DFT results

the (0001) hexagonal SrAl₂O₄ surface (P6₃22, #182) was studied in band alignment in G0W0 (on r2SCAN's bands) (remark: about 0.4 eV more on a face of like energy; the crystal distorts in a learned potential), where its ionisation potential of the most stable crystal face from one-shot GW equals 8.01 eV and its electron affinity χ at the G_0W_0 level equals 1.57 eV.
The (111) surface of BiScO3 (C2/c) was studied in band alignment in G0W0 (on r2SCAN's bands), where its ionisation potential of the most stable crystal face from one-shot GW equals 6.42 eV and its EA (G0W0, most stable surface) equals 2.24 eV.
Within band alignment in G0W0 (on r2SCAN's bands), the (001) surface of Tl5I2Cl3 (C2/m) (remark: about 0.5 eV less on a face of like energy) is found to have an ionisation potential of the most stable crystal face from one-shot GW of 6.59 eV and an electron affinity χ at the G_0W_0 level of 2.94 eV.
the (10-11) BaPb₂Cl₆ surface (P-31m, #162) was studied in band alignment in G0W0 (on r2SCAN's bands), where its ionisation potential of the most stable crystal face from one-shot GW equals 8.26 eV and its EA (G0W0, most stable surface) equals 2.44 eV.